Computed values

Compound, Space group, Case, Functional, Remark, Result
ordered Mg0.5Hg0.5S, No. 156, H interstitial defect, r²SCAN with HSE06 band edges, -, (+/0) thermodynamic transition level above the valence band edge 1.71 eV; donor ionization energy (+/0) 0.02 eV
LaNi2Si2, No. 139, "(101)-oriented surface, terminated by half a plane of La, with Ni beneath", DFT-r2SCAN, -, outward relaxation of surface La atoms relative to the slab center -0.16 Å
C12H12BIN8Pb, No. 2, "(1-11)-oriented surface, terminated by H (out of BC3NH3), with C (out of C2N2H), H (out of NH), CH, H (out of PbCH2), half a plane of N, PbCH (out of PbCH2), C, C, N (out of NH), CN2H (out of C2N2H), NH, C2H, BC3NH2 (out of BC3NH3) and CN2H2I beneath, from the bulk band edges", DFT-HSE06, -, CBM depth below vacuum 0.79 eV
chalcopyrite CuInSe2, I-42d, "Se vacancy, in the growth that favours it most", r²SCAN with HSE06 band edges, -, "defect formation energy ΔHD,q (q = +2, EF = EV) 1.41 eV; defect formation energy ΔHD,q (q = 0, EF = EV) 1.35 eV; defect formation energy ΔHD,q (q = -1, EF = EV) 2.64 eV"
monoclinic Ga2O3, -, Zn incorporated on the Ga sublattice adjacent to Fe incorporated on the Ga sublattice, DFT-HSE06, -, (2+/+) thermodynamic transition level above the valence band edge 0.32 eV; (2+/+) thermodynamic transition level below the conduction band edge 3.86 eV; (+/0) thermodynamic transition level above the valence band edge 0.65 eV; donor ionization energy (+/0) 3.53 eV; acceptor ionization energy (0/−) 1.30 eV; (0/−) thermodynamic transition level below the conduction band edge 2.89 eV
B-type O7Si2Tb2, -, "(001)-oriented surface, O-terminated, with O, O and Si beneath, from the bulk band edges", DFT-r2SCAN, 4f levels left out, CBM depth below vacuum 1.90 eV
quartz-type AsBO4, -, "(10-11)-oriented surface, terminated by half a plane of B, with BO beneath, from the bulk band edges", DFT-r2SCAN, -, E_vac − E_VBM 9.24 eV
CuRhS4Si, No. 74, "(011)-oriented surface, terminated by half a plane of Rh, with Cu beneath, from the bulk band edges", DFT-HSE06, -, E_vac − E_VBM 5.08 eV